First-principles data

When Si: the Si(001) surface with 3 N and 2 O added, structure 9e199f is calculated with PBEsol, the total energy change from the initial state is -4.77 eV.